At the PBEsol level, NbW4MoC6 (P-6m2) shows a N(E) within ~0.4 eV of E_F of 0.267 states/eV per atom. At the LDA level, GaB5N3P3 (P3m1, #156) (at a pressure of 4.5 GPa) shows a N(E) within ~0.4 eV of E_F of 0.102 states/eV per atom. At the r²SCAN+rVV10 level, IrPt2Ni5Si8 (Pm, #6) (ε_biax = -1.2% in the (001) plane) shows a N(E) within ~0.4 eV of E_F of 0.243 states/eV per atom, a strain energy of 4.566 meV atom⁻¹ and a half-trace of the in-plane stress tensor (compression negative) of -4.814 GPa. At the r2SCAN level, Ag5CuSn2 (Pm, #6) (-2% strain applied along the [010] axis) shows a N(E) within ~0.4 eV of E_F of 0.251 states/eV per atom, a strain energy of 2.028 meV atom⁻¹ and a tension-positive uniaxial stress of -1.869 GPa. At the PBEsol level, hexagonal Mg2Ni (ε_biax = -1% in the (11-20) plane) shows a N(E) within ~0.4 eV of E_F of 0.481 states/eV per atom, a strain energy of 1.546 meV atom⁻¹ and a half-trace of the in-plane stress tensor (compression negative) of -1.490 GPa. According to PBE, RuCo2NiSi8 (R3m, #160) (-2% strain applied along the [0001] axis) has a N(E) within ~0.4 eV of E_F of 0.335 states/eV per atom, a strain energy of 3.914 meV atom⁻¹ and a tension-positive uniaxial stress of -4.315 GPa. At the optB88-vdW level, W4Hf3Si5 (Cm) shows a N(E) within ~0.4 eV of E_F of 0.507 states/eV per atom. At the PBEsol level, Zr3NbTi4Si8 (Pmm2, #25) (ε_biax = +0.8% in the (001) plane) shows a N(E) within ~0.4 eV of E_F of 0.577 states/eV per atom. According to PBE+D3(BJ), W2Mo2Se3Te5 (Pm, #6) (+0.5% strain applied along the [010] axis) has a N(E) within ~0.4 eV of E_F of 0.335 states/eV per atom, a strain energy of 0.132 meV atom⁻¹ and a tension-positive uniaxial stress of 0.472 GPa. At the r2SCAN level, Sr2NbRuO6 (I4/m, #87) (remark: doubtful) shows a N(E) within ~0.4 eV of E_F of 0.251 states/eV per atom and a spin polarization ratio near the Fermi energy of -88.50 %. According to PBE, HfNb5CN5 (P3m1, #156) (at a pressure of 12 GPa) has a N(E) within ~0.4 eV of E_F of 0.398 states/eV per atom. At the PBE+D3(BJ) level, AuCuSn2 (P-31m) shows a N(E) within ~0.4 eV of E_F of 0.350 states/eV per atom.